Computed values

At the r²SCAN level, SrReO₂N (space group Pmma, No. 51) shows an abs(CQ) for Re of 658 MHz, a highest nuclear quadrupole resonance frequency of rhenium of 192 MHz, an electric field gradient Vzz at N of 3.13 ×10²¹ V/m², a (Vxx − Vyy)/Vzz at the N site of 0.77, an abs(CQ) for N of 1.54 MHz and a highest nuclear quadrupole resonance frequency of nitrogen of 1.46 MHz.

According to r²SCAN shifted to the HSE06 gap, Ce₂O(AsO₄)₂ (space group Cmce, No. 64) has a refractive index along the a axis at 589 nm of 1.84, a refractive index along the b axis at 589 nm of 2.03 and a refractive index along the c axis at 589 nm of 1.92.